Calculated properties

PBE+D3(BJ) run on niobium tungsten molybdenum sulfide NbWMo₂S₈ (space group No. 25), at a pressure of 1.5 GPa (remark: doubtful) finished: density of states within about 0.4 eV of the Fermi level = 0.239 states/eV per atom
LDA run on ordered WTiS₁.₅Se₂.₅ (space group No. 156) finished: density of states within about 0.4 eV of the Fermi level = 0.293 states/eV per atom
LDA run on Ni₉GaAl₂ intermetallic (space group No. 123), ε_[100] = +2%, uniaxial (remark: doubtful) finished: density of states within about 0.4 eV of the Fermi level = 0.900 states/eV per atom, spin polarisation near the Fermi level = -11.91 %
PBE run on TiTa₃Co₈ intermetallic (space group No. 156), ε_[0001] = +0.75%, uniaxial finished: density of states within about 0.4 eV of the Fermi level = 1.368 states/eV per atom
r²SCAN run on S₃SbTl (space group No. 62) finished: density of states within about 0.4 eV of the Fermi level = 0.229 states/eV per atom
rSCAN run on hafnium vanadium silicide HfV₃Si₈ (space group No. 38) finished: density of states within about 0.4 eV of the Fermi level = 0.472 states/eV per atom
LDA run on NbW2Mo3S6Se6 (space group P-62m), +3% uniaxial strain along [0001] (remark: doubtful) finished: density of states within about 0.4 eV of the Fermi level = 0.205 states/eV per atom
vdW-DF2 run on tungsten vanadium oxide WVO₄ (space group No. 65), in the ferromagnetic phase finished: density of states within about 0.4 eV of the Fermi level = 0.506 states/eV per atom, spin polarisation near the Fermi level = 62.57 %, largest spin moment on one atom = 1.797 μB